DFT results

With r2SCAN, we obtain for Nd3Mn3Fe8B4 in P6/mmm (remark: 4f moments left out) a lead of parallel spins with both orders on one structure of 26.6 meV per magnetic atom, a change of the lead of parallel spins for each 1% more volume of -0.45 meV per magnetic atom, an excess volume of parallel spins over the opposed order of -0.24 % and a size of the moments with parallel spins over that in the opposed order of 1.00. Calculations on Co5Ni in P-62m, No. 189 with r2SCAN yield a lead of parallel spins with both orders on one structure of 173.6 meV per magnetic atom, a change of the lead of parallel spins for each 1% more volume of -1.18 meV per magnetic atom and a size of the moments with parallel spins over that in the opposed order of 1.03. With r2SCAN, we obtain for Mo2MnB2 in P4/mbm, No. 127 a lead of parallel spins with both orders on one structure of -24.2 meV per magnetic atom, a change of the lead of parallel spins for each 1% more volume of 1.26 meV per magnetic atom, a size of the moments with parallel spins over that in the opposed order of 1.00 and an excess volume of parallel spins over the opposed order of 0.14 %. Calculations on ZrFe4Al8 in I4/mmm with r2SCAN yield a lead of parallel spins with both orders on one structure of 19.1 meV per magnetic atom, a change of the lead of parallel spins for each 1% more volume of 0.25 meV per magnetic atom, an excess volume of parallel spins over the opposed order of 0.07 % and a size of the moments with parallel spins over that in the opposed order of 1.02.